DFT results

According to r²SCAN+U, Sr₆Mn₂RuO₁₂ [C2/m] has a nearest-neighbour Mn–O distance of 1.92 Å, a nearest-neighbour Ru–O distance of 1.93 Å and a nearest-neighbour Sr–O distance of 2.46 Å.
At the r2SCAN level, Nb₈Ru [I4/mmm] shows a nearest-neighbour Nb–Ru distance of 2.78 Å and a shortest Nb–Nb distance of 2.81 Å.
According to r2SCAN, Fe₂Pt₉Cu [P4/mmm] has a nearest-neighbour Fe–Pt distance of 2.70 Å, a shortest Pt–Pt distance of 2.74 Å and a nearest-neighbour Pt–Cu distance of 2.75 Å.
According to r²SCAN+rVV10, Zr₂Te₂Se [P3̄m1] has a nearest-neighbour Zr–Se distance of 2.71 Å and a nearest-neighbour Zr–Te distance of 2.91 Å.
According to r²SCAN+rVV10, Y8SnSb5 [I-4] has a nearest-neighbour Y–Sn distance of 3.06 Å and a nearest-neighbour Y–Sb distance of 3.08 Å.
According to r²SCAN+rVV10, Cs₃BiCl₆ [C2/c] has a nearest-neighbour Bi–Cl distance of 2.69 Å and a nearest-neighbour Cs–Cl distance of 3.34 Å.
According to r2SCAN, ScHf₄TaGe₄ [P4/m] has a shortest Ge–Ge distance of 2.61 Å, a nearest-neighbour Hf–Ge distance of 2.72 Å, a nearest-neighbour Sc–Ge distance of 2.73 Å and a nearest-neighbour Ta–Ge distance of 2.76 Å.
At the r2SCAN level, Nb₃CoAl₃Si₂ [P6̄2m] shows a nearest-neighbour Co–Al distance of 2.38 Å, a nearest-neighbour Al–Si distance of 2.53 Å and a nearest-neighbour Nb–Si distance of 2.66 Å.